Computed values

When the etch step H2O2(g) → H2O (near the surface, with no covalent bond to it) + O (on a further Si and a further Si), with the surface's Si-Si parted (the first reaction of H2O2 near the Si-Ge back bond of (*Ge)2(*GeH)SiH) on hydrogen-passivated Si0.5Ge0.5(100)-2×1 surface with a single H bonded to every dimer atom (near the site: one Ge that starts bonded to Si at 2.39, Si at 2.40, Si at 2.44 and Ge at 2.45 Å, 1.22 nm² cell) is calculated with transition-state theory on r²SCAN+rVV10 (remark: this method missed its lab check on barriers; another bond may react more easily; one random arrangement of the alloy), the log₁₀ of the barrier-crossing rate (s⁻¹ per free site) from the gas phase at 25 °C and 1 Torr is -4.8, the log₁₀ of the barrier-crossing rate (s⁻¹ per free site) from the gas phase at 250 °C and 1 Torr is -1.9, the log₁₀ of the barrier-crossing rate (s⁻¹ per free site) from the gas phase at 600 °C and 1 Torr is -0.1, the decadic logarithm of the barrier-crossing rate constant in s⁻¹ from the adsorbed state at 25 °C is 0.3, the decadic logarithm of the barrier-crossing rate constant in s⁻¹ from the adsorbed state at 250 °C is 5.1 and the decadic logarithm of the barrier-crossing rate constant in s⁻¹ from the adsorbed state at 600 °C is 7.7.